DFT results

formula; space group; system; method; remark; result
post-perovskite CaRhO3; -; -; r2SCAN; -; "vibrational free energy (50 K) 66 meV/atom; vibrational free energy (100 K) 65 meV/atom; vibrational free energy (200 K) 58 meV/atom; vibrational free energy (298 K) 44 meV/atom; vibrational free energy (600 K) -36 meV/atom; vibrational free energy (1000 K) -199 meV/atom"
Bi2 Ni4 Sb2 Zr3; #121; electrons; r2SCAN + SOC; The undoped crystal's own electrons and holes change the coefficient by 10 μV/K or more up to 10¹⁸ per cm³ at 600 K and up to 10¹⁹ at 900 K, and the second set's often at heavier doping and lower temperature too. Those values hang on the gap, and on giving electrons and holes the same relaxation time. HSE06 gives these bands a gap of 0.59 eV; "Seebeck coefficient at 300 K (doping 1e+18 per cm³) -534 μV/K; Seebeck coefficient at 300 K (doping 1e+19 per cm³) -341 μV/K; Seebeck coefficient at 300 K (doping 1e+20 per cm³) -175 μV/K; Seebeck coefficient at 300 K (doping 1e+21 per cm³) -60 μV/K"
PrCoAl4; Pmma; -; r2SCAN + SOC; The undoped crystal's own electrons and holes change the coefficient by 10 μV/K or more up to 10²¹ per cm³ at 300 K, up to 10²¹ at 600 K and up to 10²¹ at 900 K, and the second set's often at heavier doping and lower temperature too. Those values, of which some even have their sign reversed, hang on the overlap, and on giving electrons and holes the same relaxation time. In the DFT code and without spin-orbit coupling, HSE06 gives these bands no gap; "undoped Seebeck coefficient (a, 300 K) -12 μV/K; undoped Seebeck coefficient (a, 600 K) -22 μV/K; undoped Seebeck coefficient (a, 900 K) -24 μV/K; undoped Seebeck coefficient (b, 300 K) -2 μV/K; undoped Seebeck coefficient (b, 600 K) 1 μV/K; undoped Seebeck coefficient (b, 900 K) 7 μV/K"
NiAs-type titanium monosulphide; -; at 600 K; r2SCAN; -; "frequency below which heat is carried (50%) 115 cm-1; frequency below which heat is carried (90%) 217 cm-1"
BaMg2(PO4)2; R-3; at 300 K; r2SCAN; -; "lattice thermal conductivity 4.7 W/(m K); isotopically pure lattice thermal conductivity 4.7 W/(m K); lattice thermal conductivity in 100 nm grains 3.8 W/(m K); lattice thermal diffusivity 2.0 mm²/s; isochoric heat capacity 2.28 MJ/(m³ K); heat capacity weighted anharmonic linewidth percent of frequency 1.9"
Ba1 O6; #15; -; r2SCAN; -; "mean phonon frequency (Ba) 84 cm-1; mean phonon frequency (O) 347 cm-1"
strontium yttrium niobate; #14; -; r2SCAN; -; "mean on site force constant (Sr) 107 N/m; mean on site force constant (Y) 258 N/m; mean on site force constant (Nb) 434 N/m; mean on site force constant (O) 167 N/m"
magnesium hexafluoroantimonate; #5; at 300 K; r2SCAN+rVV10; -; "median free path (heat carriers) 10 nm; median speed (heat carriers) 2.0 km/s; median lifetime (heat carriers) 5.0 ps"
As1 Eu1 F1 Zn1; #129; -; r2SCAN; -; "rms displacement along one axis at 298 K (Eu) 0.097 Å; rms displacement along one axis at 298 K (Zn) 0.107 Å; rms displacement along one axis at 298 K (As) 0.094 Å; rms displacement along one axis at 298 K (F) 0.105 Å"
K1 O3 Pd2; #166; holes; r2SCAN + SOC; The undoped crystal's own electrons and holes change the coefficient by 10 μV/K or more up to 10¹⁹ per cm³ at 600 K and up to 10²⁰ at 900 K, and the second set's often at heavier doping and lower temperature too. Those values hang on the gap, and on giving electrons and holes the same relaxation time. r2SCAN usually makes a gap too narrow. HSE06 gives these bands a gap of 1.71 eV; "Seebeck coefficient at 300 K (doping 1e+18 per cm³) 590 μV/K; Seebeck coefficient at 300 K (doping 1e+19 per cm³) 392 μV/K; Seebeck coefficient at 300 K (doping 1e+20 per cm³) 197 μV/K; Seebeck coefficient at 300 K (doping 1e+21 per cm³) 56 μV/K"
B5 F3 O7 Pb1; #36; -; r2SCAN; signs depend on the cell's orientation; "ions' part of the Pockels coefficient (r51) 1.32 pm/V; ions' part of the Pockels coefficient (r13) 1.25 pm/V; ions' part of the Pockels coefficient (r33) -0.72 pm/V; ions' part of the Pockels coefficient (r42) -0.21 pm/V; ions' part of the Pockels coefficient (r23) 0.69 pm/V"
Ruddlesden-Popper rubidium tetrachlorocadmate; -; electrons; HSE06 + SOC; -; "Seebeck coefficient at 300 K (doping 1e+18 per cm³) -403 μV/K; Seebeck coefficient at 300 K (doping 1e+19 per cm³) -213 μV/K; Seebeck coefficient at 300 K (doping 1e+20 per cm³) -72 μV/K"
strontium chlorapatite (Sr5(PO4)3Cl); -; -; r2SCAN; -; "rms displacement at 298 K (Cl, c) 0.119 Å; rms displacement at 298 K (Cl, perpendicular to c) 0.102 Å"
calcium thioaluminate; #70; at 600 K; r2SCAN; -; "lattice thermal conductivity within one 100 nm grain (a) 1.7 W/(m K); lattice thermal conductivity within one 100 nm grain (b) 1.3 W/(m K); lattice thermal conductivity within one 100 nm grain (c) 0.78 W/(m K)"
Se2S; C2; -; r2SCAN+rVV10; without LO-TO splitting; top optical phonon 331 cm-1
Lu4Hf3O12; P-1; holes; r2SCAN + SOC; The holes are so heavy that they may hop rather than move in bands, which the calculation assumes; "Seebeck coefficient at 600 K (doping 1e+18 per cm³) 846 μV/K; Seebeck coefficient at 600 K (doping 1e+19 per cm³) 647 μV/K; Seebeck coefficient at 600 K (doping 1e+20 per cm³) 449 μV/K; Seebeck coefficient at 600 K (doping 1e+21 per cm³) 253 μV/K"